crystal	symmetry	theory	remark	ΔEf [eV/atom]	expt.
MgCuO2	P2_1/m, #11	r2SCAN+D4	doubtful: it includes the strain energy of another functional's geometry	-1.8	-
HfOs	Pm-3m	DFT (PBE)	doubtful: it includes the strain energy of another functional's geometry	-0.6	formation enthalpy = -93.4 kJ/mol